DFT results

gaseous TaO(OH)3, name: trihydroxooxotantalum
functional: CCSD(T)//ωB97X-D3(BJ)
remark: not checked against measurements
vertical ionization potential: 11.83 eV
adiabatic IP: 10.30 eV

aqueous cleavage of the In-O bond of In(OH)2(H2O)-OZn(OH)(H2O)2 (a cluster model of an oxide of In, Ga, Zn or Sn, such as IGZO or ITO) by F⁻, pathway with the entering group first bound to the metal, at 1 M etchant with 3 more explicit waters
functional: PBE0-D3(BJ)/SMD//B3LYP-D4
remark: this method missed its lab check; the metal has fewer neighbors than in many solids, so may react far more easily than its film; the metal may hold too few waters; ωB97M-V's barriers on metals are below measured ones; forms with a further bridge, which can be much lower, were left out
ΔG‡(25 °C, largest rise from reactants or any earlier minimum): 30.3 kJ mol⁻¹
common logarithm of the transition-state theory (TST) rate per bond per second in 1 molar etchant at 25 °C: 7.5